Cs3Mo2O7Br in P63/mmc, No. 194 by r²SCAN -> pressure coefficient of the band gap dE_g/dP 12.3 meV/GPa, computed volume deformation potential of the band gap a_V -0.28 eV, computed dE_g^dir/d ln V -0.23 eV, bulk modulus of elasticity 22.3 GPa
CsLi3Cl4 in Cmcm, No. 63 by r²SCAN -> occupation n_5p per Cs atom 6.0, occupied Cs 5p band centre relative to the VBM -6.02 eV, occupation n_3p per Cl atom 5.8, occupied Cl 3p band centre relative to the VBM -1.17 eV
GdYPt4Sn2 in P-6m2, No. 187 by r²SCAN -> net spin moment 0.00 μB per atom
MgAg4 in C2/m, No. 12 by r²SCAN -> avg. Bader charge (Mg) 1.54 e, avg. Bader charge (Ag) -0.39 e
K3PbIrO6 in R-3c, No. 167 by r²SCAN -> zz component of the K electric-field-gradient tensor in its principal axis system 1.53 ×10²¹ V/m², K quadrupolar asymmetry parameter η_Q 0.87, size of the K NMR quadrupolar coupling C_Q 2.23 MHz, highest K NQR frequency 1.25 MHz, zz component of the Pb electric-field-gradient tensor in its principal axis system -28.6 ×10²¹ V/m², Pb quadrupolar asymmetry parameter η_Q 0.00
CaCu2In2 in C2/m, No. 12 by r²SCAN -> elastic tensor component C11 81.2 GPa, elastic tensor component C12 56.6 GPa, elastic tensor component C13 41.8 GPa, elastic tensor component C22 67.6 GPa, elastic tensor component C23 47.9 GPa, elastic tensor component C33 121 GPa
LaMg6Ga2 in P4/mmm, No. 123 by r²SCAN -> incompressibility 49 GPa
Sc6MnSn2 in P-62m, No. 189 by r²SCAN -> density of states at the Fermi level with spin-orbit coupling 0.71 per eV per atom
K2Os3NbO12 in C2, No. 5 by r²SCAN -> net spin moment 0.00 μB per atom
Y3ZnAl2 in P-3m1 by r²SCAN -> mean atomic volume 23.2 Å3/atom
CuTa2F12 in P-1, No. 2 by r2SCAN+U+rVV10 -> computed band-gap energy 3.20 eV
Ta5Mo4Mn in P4/mmm by r²SCAN -> occupation n_5d per Ta atom 3.9, E_F-referenced center of mass of the occupied Ta 5d partial DOS -2.20 eV, occupation n_4d per Mo atom 5.3, E_F-referenced center of mass of the occupied Mo 4d partial DOS -2.06 eV, occupation n_3d per Mn atom 5.9, E_F-referenced center of mass of the occupied Mn 3d partial DOS -1.61 eV